DFT results

layer of CO adsorbed on the silicon/titanium-terminated (131) face of TiSi2 in the C54 structure (indexed with a < b < c), surface cell area 1.11 nm² by optB88-vdW//rev-vdW-DF2 (remark: not checked against measurements; lies above a mixture of thinner and denser layers in rev-vdW-DF2) -> average chemisorption or physisorption energy per adsorbate at 11.8 per nm², negative if bound -1.01 eV
polar orthorhombic hafnium(IV) oxide (No. 29), C-H pair (C_O–H_i), charge state -1, 4-fold coordinated O site, C1 symmetry by r2SCAN meta-GGA -> hydrogen–carbon bond distance in the defect center 1.096 angstrom, total spin magnetic moment 0 Bohr magnetons
wurtzite AlN with Mg on 4.17% of the cation sites and Zr on 4.17% of the cation sites, stress-free, one quasi-random Al44Mg2Zr2N48 cell, uniform polarization reversal through the layered hexagonal structure by r2SCAN+rVV10 (remark: this method missed its lab check; real films switch at far lower fields) -> intrinsic switching field from the maximum slope of the energy path, forward 26.5 MV/cm, theoretical intrinsic coercivity from the steepest slope of the polarization-reversal path, backward 26.3 MV/cm
t-ZrO2 (P42/nmc), lattice-matched to the polar phase's (111) plane under -3% biaxial strain, in its own preferred orientation by energy by HSE06 on r2SCAN+rVV10 geometries (remark: not checked against measurements; the tetragonal cell is distorted, and is tetragonal only on average) -> HOMO energy relative to the polar Pca2_1 film, anion-aligned -0.27 eV, conduction band edge relative to that of the polar Pca21 film, with levels aligned at the anions 0.00 eV
H2 adsorbed on Al/Rh-terminated RhAl(110) by detailed balance with unit sticking on rev-vdW-DF2 (remark: this method missed its lab check on binding energies) -> log10 of the rate constant for desorption in s⁻¹ at 200 °C 9.4, log10 of the rate constant for desorption in s⁻¹ at 300 °C 10.3, log10 of the rate constant for desorption in s⁻¹ at 400 °C 10.9
amorphous Al2O3 with 7.2 OH/nm², reaction Mo(CO)6 → Mo(CO)5* + CO at a full inhibitor layer of pivalic acid (bound by tBuCOOH + OH* → C5H9O2* + H2O; 3.6 per nm²), less one molecule per cell,, 1.11 nm² surface unit cell, gas-phase pressure of 10 Pa by transition-state theory on r2SCAN+rVV10 (remark: not checked against measurements; one patch of a glass that a learned potential made; the slab has a lower form; with estimated vibrations) -> log10 of the site-normalized net reaction rate in s⁻¹ at 150 °C, with competing channels neglected -18.9, log10 of the site-normalized net reaction rate in s⁻¹ at 250 °C, with competing channels neglected -15.3, log10 of the site-normalized net reaction rate in s⁻¹ at 350 °C, with competing channels neglected -12.9
loss of one Cl atom from adsorbed SiCl2F to the surface, forming SiClF* and Cl*, on Si-terminated WSi2(112) in the tetragonal phase by harmonic transition-state theory on RPBE//rev-vdW-DF2 (remark: the saddle has no imaginary mode on a rigid slab; the surface itself rearranges) -> log10 of the rate constant of the forward reaction in s⁻¹ at 200 °C 7.4, log10 of the rate constant of the forward reaction in s⁻¹ at 300 °C 8.2, log10 of the rate constant of the forward reaction in s⁻¹ at 400 °C 8.8, common logarithm of the rate constant of the back reaction in s⁻¹ per site, at 300 °C and unit coverages 7.0
tungsten (110) (clean starting surface, added oxygen coverage 3.5 nm⁻²), recoil ejection of O from the surface, single recoil event of 7.79 eV, outermost O knocked outward at 0° to the surface normal, 3 O-W bonds to the substrate, 0.85 nm² supercell at 0 K by r2SCAN molecular dynamics -> instantaneous restoring force experienced by O at time 5.76 fs 5.06 eV/Å, instantaneous restoring force experienced by O at time 12.8 fs 5.04 eV/Å, instantaneous restoring force experienced by O at time 22.95 fs 2.00 eV/Å, instantaneous restoring force experienced by O at time 34.67 fs 1.02 eV/Å, instantaneous restoring force experienced by O at time 52.25 fs 0.42 eV/Å, instantaneous restoring force experienced by O at time 73.25 fs 0.23 eV/Å
CH2CCCHCHC on the Al/Ir-terminated (110) surface of IrAl by rev-vdW-DF2 (remark: this method missed its lab check) -> ΔE_f [CH4(g)/H2(g) reference] 7.15 eV
loss of one H atom from adsorbed CNH2 to the Ni/Si-terminated NiSi(111) surface, leaving CNH* and H* by rev-vdW-DF2 -> stretched N-H bond length in the TS geometry (bond breaking) 1.56 angstrom, ν_imag of the transition state (magnitude, slab frozen) 1066 cm⁻¹, q_ads(TS), net Bader charge -2.16 e, ZPE difference between transition state and initial state -0.22 eV
gas-phase dissociative ionization e⁻ + TiCl3(OtBu) → TiCl2(OtBu) + Cl⁺ + 2 e⁻ by PBE0-D3(BJ)//ωB97X-D3(BJ) (remark: not checked against measurements) -> thermochemical threshold at 0 K 16.96 eV
amorphous Si3N4 with 4.3 NH2 and 4.3 NH per 100 Å² of surface, (cyclopentadienyl)tris(dimethylamido)hafnium adsorbed on a full inhibitor layer of butylamine (bound by BuNH2 → C4H11N*; 1.7 per nm²), 1.16 nm² surface unit cell, gas-phase pressure of 10 Pa by transition-state theory on HSE06-D3(BJ)//r2SCAN+rVV10 (remark: not checked against measurements; one patch of a glass that a learned potential made; the slab has a lower form; with estimated vibrations) -> log10 of the equilibrium fractional coverage of the molecular (non-dissociated) precursor state at 250 °C, ignoring its reactions -5.6
bare TiN(100), reaction Mo(PhEt)2 → C16H19Mo* + H* (by C-H scission, on the surface's metal atoms; Mo(PhEt)2 = bis(ethylbenzene)molybdenum) at a full inhibitor layer of trimethoxy(propyl)silane (bound by Si(nPr)(OMe)3 → SiC5H13O2* + CH3O*; 1.7 per nm²), 1.78 nm² cell, gas at 10 Pa by transition-state theory on rev-vdW-DF2//r2SCAN+rVV10 (remark: not checked against measurements; an unconfirmed saddle; with estimated vibrations) -> log10 of the rate constant from the adsorbed state in s⁻¹ at 250 °C -6.7
gas-phase ion-pair formation e⁻ + Ru(EtCp)Et(CO) → Ru(EtCp)Et⁻ + CO⁺ + e⁻ by r2SCAN-D4//ωB97X-D3(BJ) (remark: not checked against measurements) -> thermochemical threshold at 0 K 15.90 eV
amorphous SiO2 with 4.1 OH/nm², reaction O-[C3H9Si]* + HfCp(OMe)3 → O-Hf(C5H5)(OMe)2* + [C3H9Si]OMe (HfCp(OMe)3 = (cyclopentadienyl)trimethoxohafnium) at a full inhibitor layer of (dimethylamino)trimethylsilane (bound by SiMe3(NMe2) + H* → SiC3H9* + C2H7N; 2.8 per nm²), less one molecule per cell,, 1.45 nm² supercell by r2SCAN+rVV10 (remark: an unconfirmed saddle; one patch of a glass that a learned potential made; the slab has a lower form) -> q_B(reacting Si, TS) from Bader charge analysis 2.99 e, q_B(reacting Hf, TS) from Bader charge analysis 2.57 e
individual Mo ad-atom on Mo(110) whose topmost layer has one in four atoms replaced by Ta by DFT (PBEsol) (remark: the same calculation in r2SCAN+rVV10 missed its lab check on metal adatoms; the added element's arrangement is assumed) -> E_ad, free-atom reference (negative for exothermic adsorption) -5.908 eV